Calculated properties

Within r²SCAN+rVV10//rev-vdW-DF2, the reaction Hf(N(CH3)2)(NH)* → Hf(N(CH3)2)* + NH* on Hf/N-terminated HfN(100) (remark: the same calculation in rev-vdW-DF2 missed its lab check; the program warned about an electronic state) is found to have an activation barrier from the adsorbed reactant of 2.49 eV.
N$_{Al}$ in aluminum nitride (charge -2, spin 1, about Cs symmetry, nucleus: Al with 4 N at 1.86 to 1.93 Å, 2.41 Å from the atom with the most spin, mean of 2 alike) was studied in PBEsol on HSE06 geometries (remark: the isotropic part lacks core polarization), where its isotropic ²⁷Al hyperfine coupling a equals 30.0 MHz and its axial ²⁷Al hyperfine coupling b (A∥ = a + 2b) equals 2.29 MHz.
Within optB88-vdW//rev-vdW-DF2, the reaction cyclo[CH(SiH)CHCHCHCH]* → cyclo[CH(Si)CHCHCHCH]* + H* on Si-terminated C54-TiSi2(111) (remark: not checked against measurements) is found to have a reaction energy (each species adsorbed separately) of 0.10 eV.
Within optB88-vdW on rev-vdW-DF2 geometries, an ordered monolayer of the phosphonic acid C6H7O3P (R-PO(OH)2 → RPO3H* + H*, R = phenyl, H* on a surface anion) on bare monoclinic ZrO2(-111) (2.25 molecules per nm², 1 per cell) (remark: not checked against measurements; protons moved, so the layer isn't quite the equation's product) is found to have a reaction energy per molecule (from the uncoated surface and the gas, negative if favourable) of -3.76 eV.